When D022 Pt3V is calculated with r2SCAN, the interband ε2 (0.5 eV) is 95, the interband ε2 (0.75 eV) is 62, the interband ε2 (1 eV) is 57, the interband ε2 (1.25 eV) is 51, the interband ε2 (1.5 eV) is 38 and the interband ε2 (2 eV) is 34.

When Ga12RhY4 in Im-3m is calculated with r2SCAN, the interband ε2 (3 eV) is 18 and the interband ε2 (5 eV) is 8.4.

When Al3CoCu2 in P4/mmm is calculated with r2SCAN, the interband ε2 (3 eV) is 15 and the interband ε2 (5 eV) is 8.9.

We ran r2SCAN on DyPt2Si2 in P4/nmm and found that its interband ε2 (3 eV) is 10 and its interband ε2 (5 eV) is 8.9.